[DFT (r2SCAN)] tetragonal MoNi4Cu2Tl (space group I-4m2): Wulff-averaged surface energy = 0.82 J/m^2, fractional area of the dominant set of symmetry-equivalent faces on the Wulff polyhedron = 68 %, flatness of the equilibrium crystal shape = 4.38, crystal elongation from the Wulff construction = 1, sphericity of the equilibrium crystal shape = 0.66, formation energy at a particle size of 5 nm = 0.191 eV atom⁻¹
[DFT (r2SCAN)] monoclinic Be4ZrN4 (space group C2/c): heat of formation = -1.26 eV atom⁻¹
[DFT (r2SCAN)] tetragonal Pd2AuIn (space group I4/mmm), (112) surface plane: WF = 4.74 eV
[DFT (r2SCAN)] monoclinic Cu2MgZrO4 (space group P2/m), (001) surface plane, on: cation: adsorption energy for CO bound to a cationic metal or metalloid centre = -1.96 eV
[r²SCAN+rVV10] SnGe7 (space group P-43m), (331) surface: surface energy σ = 1.24 J/m^2
[DFT (r2SCAN)] rhombohedral ScIn2O2 (space group R-3m): heat of formation = -2.16 eV atom⁻¹
[r²SCAN+rVV10] tetragonal Li2BeZnGa2As4 (space group P-4m2): volume = 18.2 Å³/atom
[DFT (r2SCAN)] orthorhombic HgZn2Si3As6 (space group I212121): total magnetic moment per atom = 0.00 μB/atom
[hybrid DFT (HSE06)] Pb2Hf4O11 (space group P-1): calculated Eg^dir = 2.35 eV
[r²SCAN+rVV10] monoclinic SrSnSe2 (space group C2/m), (31-1) surface plane: ionization potential (IP) = 4.19 eV
[DFT (r2SCAN)] RbGaPo2 (space group C2/c): heat of formation = -0.67 eV atom⁻¹
[DFT (r2SCAN)] rhombohedral Ga2(CN2)3 (space group R-3c): calculated VBM–CBM gap = 2.29 eV
[DFT (r2SCAN)] hexagonal Nb3S4 (space group P63/m), (10-10) surface plane: surface energy σ = 0.80 J/m^2
[DFT (r2SCAN)] orthorhombic dimanganese boride, (013) surface plane: r²SCAN ΔE_ads(H) = -0.81 eV, r²SCAN ΔE_ads(S) = -1.88 eV, difference in adsorption energies (H minus S) at the r²SCAN level = 1.07 eV
[DFT-PBEsol] monoclinic NbIr4Zn3 (space group C2/m): mass per unit volume = 15.40 g cm⁻³, ΔE vs. competing phases = 84 meV/atom, density of states at the Fermi level = 0.53 per eV per atom
[a learned potential, on a structure that the potential relaxed and DFT didn't] tetragonal Ti4O4N (space group I4/m): volume of the MLFF-optimized structure without DFT optimization = 10.03 Å³/atom, energy of formation ΔEf from a machine-learned interatomic potential at the geometry optimized with that potential rather than DFT = -2.692 eV atom⁻¹, ML-potential decomposition energy (negative if stable, structure relaxed by the potential and not by DFT) = 66 meV/atom
[hybrid DFT (HSE06)] K2TiO2(O2) (space group C2221): calculated VBM–CBM gap = 4.50 eV
[PBE0] triclinic BaCa(O2)2 (space group P-1): volume = 15.1 Å³/atom
[r²SCANh] cubic Ge53Te (space group F-43m): calculated VBM–CBM gap = 0.00 eV
[DFT (r2SCAN)] hexagonal Sc2AsS (space group P63/mmc): volume = 19.4 Å³/atom
[DFT (r2SCAN)] trigonal Ta4C3As2 (space group P-3m1): total magnetic moment per atom = 0.00 μB/atom
[DFT (r2SCAN)] tetragonal Np4Zr5C5N4 (space group I4/mmm), Cu at infinite dilution: Cu solution energy E_sol = 1.80 eV, dissolution energy of copper at saturation = 1.85 eV, ΔV per Cu atom = 10.5 Å³, change in heat of solution ΔH_sol on going from the elemental reference to saturation = 0.05 eV
[r²SCAN+rVV10] cubic Ca3LaAsSe3 (space group I-43m), (100) surface plane: ionization potential (IP) = 4.44 eV
[DFT (r2SCAN)] tetragonal Pt4CuBe2 (space group I4/mmm): shear elastic modulus = 80 GPa, tensile modulus = 215 GPa